DFT results

Compound, Case, Method, Remark, Result
clean (110) surface of tungsten, "reaction W(CO)6 → W(CO)5* + CO* at a full inhibitor layer of aniline (bound by aniline → C6H6N* + ½ H2; 2.7 per nm²), less one molecule per cell,, 1.48 nm² surface unit cell, gas-phase pressure of 10 Pa", transition-state theory on optB88-vdW//r2SCAN+rVV10, "not checked against measurements; from a constrained structure, not a true saddle; the top may be a constrained point on the way into the layer; with estimated vibrations", "Arrhenius activation energy Ea with the adsorbed state as initial state, T = 250 °C 0.36 eV; log10(k/s⁻¹) from the adsorbed state at 250 °C 13.0; log10 of the reaction probability at 250 °C -0.5"
clean (111) surface of iridium, "reaction Ru(EtCp)2 → Ru(EtCp)* + EtCp* (Ru(EtCp)2 = bis(ethylcyclopentadienyl)ruthenium), lateral cell area: 1.02 nm²", rev-vdW-DF2//r2SCAN+rVV10, r2SCAN+rVV10 missed its lab check on barriers; a higher saddle may lie on the way; crowded by its periodic images; the adsorbed molecule has a nearly broken bond, transition-state energy relative to the adsorbed state 0.54 eV
clean (110) surface of molybdenum, "reaction MoF6 → MoF4* + F* + F* at a full inhibitor layer of 3-hexyne (bound by hexyne → C6H9* + ½ H2; 3.3 per nm²), lateral cell area: 1.54 nm²", optB88-vdW//r2SCAN+rVV10, "not checked against measurements; the inhibitors move aside, over an unknown barrier; the top is only an upper limit; the top may be a constrained point on the way into the layer", transition-state energy relative to the separated reactants -0.17 eV
non-crystalline HfO₂ with 6.7 surface OH groups per square nanometer, "reaction O-[C3H9Si]* + Hf(OiPr)4 → O-Hf(OiPr)3* + [C3H9Si]OiPr (Hf(OiPr)4 = tetraisopropoxohafnium) at a full inhibitor layer of (dimethylamino)trimethylsilane (bound by SiMe3(NMe2) + H* → SiC3H9* + C2H7N; 2.5 per nm²), lateral cell area: 1.19 nm²", r2SCAN+rVV10, not checked against measurements; crowded by its periodic images; one patch of a glass that a learned potential made, transition-state energy relative to the adsorbed state 1.13 eV
bare TiN(100), "reaction [C4H9S]* + Mo(CO)6 → [C4H9S]Mo(CO)5* + CO at a full inhibitor layer of butanethiol (bound by BuSH → C4H9S* + ½ H2; 5.6 per nm²), less one molecule per cell,, 1.78 nm² cell, gas at 10 Pa", transition-state theory on r2SCAN+rVV10, not checked against measurements; an unconfirmed saddle; the reference layer relaxed to a lower form; with estimated vibrations, "lg(r_net / s⁻¹) per site, competing pathways excluded, T = 150 °C -28.5; lg(r_net / s⁻¹) per site, competing pathways excluded, T = 250 °C -23.4; lg(r_net / s⁻¹) per site, competing pathways excluded, T = 350 °C -19.9"
bare Cu(111), "H2O adsorbed on a full inhibitor layer of octylphosphonic acid (bound by OctPO3H2 → PC8H18O3* + ½ H2; 5.4 per nm²), 1.48 nm² cell, gas at 10 Pa", transition-state theory on rev-vdW-DF2//r2SCAN+rVV10, r2SCAN+rVV10 missed its lab check on layers' densities and losses; includes a rearrangement of the surface, "common logarithm of the fraction of sites occupied by the intact molecule at equilibrium at 250 °C, disregarding reactions -12.8"
"disordered RuO2 layer on Ru(0001), with 3.8 OH per nm² (a model of ruthenium's native oxide)", "reaction Hf(NEtMe)4 → C12H31HfN4* + H* (by C-H scission; Hf(NEtMe)4 = tetrakis(ethylmethylamido)hafnium), 1.57 nm² cell", r2SCAN+rVV10, a structure isn't fully relaxed; one patch of a glass that a learned potential made, Bader partial charge on the reacting Ru atom in the transition-state structure 1.18 e; Bader partial charge on the reacting C atom in the transition-state structure 0.61 e; Bader partial charge on the reacting H atom in the transition-state structure -0.07 e
"dried amorphous SiO2, with strained, exposed Si and 1.4 free OH per nm²", "reaction O-H* + RuCp2 → O-Ru(C5H5)* + CpH (RuCp2 = bis(cyclopentadienyl)ruthenium), 1.45 nm² cell, gas at 10 Pa", transition-state theory on HSE06-D3(BJ)//r2SCAN+rVV10, r2SCAN+rVV10 missed its lab check on sticking probabilities; one patch of a glass that a learned potential made; the slab has a lower form, "lg(r_net / s⁻¹) per site, competing pathways excluded, T = 150 °C -18.9; lg(r_net / s⁻¹) per site, competing pathways excluded, T = 250 °C -14.3; lg(r_net / s⁻¹) per site, competing pathways excluded, T = 350 °C -11.4; lg(r_net / s⁻¹) per site, competing pathways excluded, T = 450 °C -9.5"
(2×1)-reconstructed Si(100) with each dimer capped by one NH₂ and one H (NH₂ groups all on the same side of the row), "reaction N-H* + Ru(dmbd)(CO)3 → N-Ru(CO)3(dmbd·H)* (Ru(dmbd)(CO)3 = tricarbonyl(2,3-dimethylbutadiene)ruthenium), 1.18 nm² surface unit cell, gas-phase pressure of 10 Pa", transition-state theory on r2SCAN+rVV10, "this method missed its lab check on sticking probabilities; a lower path may exist; the product can fall back, so it assumes a further step that takes 1 s; with estimated vibrations", "lg(r_net / s⁻¹) per site, competing pathways excluded, T = 150 °C -21.4; lg(r_net / s⁻¹) per site, competing pathways excluded, T = 250 °C -20.1; lg(r_net / s⁻¹) per site, competing pathways excluded, T = 350 °C -19.2; lg(r_net / s⁻¹) per site, competing pathways excluded, T = 450 °C -18.6"
"Ru(0001), with a quarter layer of O in hcp hollows (2×2)", "tetrakis(dimethylamido)hafnium adsorbed on a full inhibitor layer of (dimethylamino)trimethylsilane (bound by SiMe3(NMe2) → SiC3H9* + C2H6N*; 1.1 per nm²), 1.76 nm² cell, gas at 10 Pa", transition-state theory on optB88-vdW//r2SCAN+rVV10, not checked against measurements; with estimated vibrations, "common logarithm of the fraction of sites occupied by the intact molecule at equilibrium at 250 °C, disregarding reactions -4.8"
"amorphous Al2O3 with 7.2 OH per nm², carrying the product of O-H* + RuCpEt(CO)2 → O-RuEt(CO)2* + CpH", "reaction RuEt(CO)2* + H2 → RuH(CO)2* + C2H6, lateral cell area: 1.11 nm²", optB88-vdW//r2SCAN+rVV10, not checked against measurements; one patch of a glass that a learned potential made; the precursor's own reaction is doubtful; the slab has a lower form, "ΔE, separated reactants → adsorbed products -0.46 eV; energy of the separated products relative to the separated reactants -0.40 eV; reaction energy for desorption of the gaseous product 0.06 eV"
clean (0001) surface of cobalt, "dicarbonyl(cyclopentadienyl)cobalt adsorbed on a full inhibitor layer of acetylacetone (enol) (bound by Hacac → C5H7O2* + ½ H2; 2.7 per nm²), less one molecule per cell,, 1.47 nm² surface unit cell, gas-phase pressure of 10 Pa", transition-state theory on rev-vdW-DF2//r2SCAN+rVV10, not checked against measurements; with estimated vibrations, "common logarithm of the fraction of sites occupied by the intact molecule at equilibrium at 250 °C, disregarding reactions 0.0"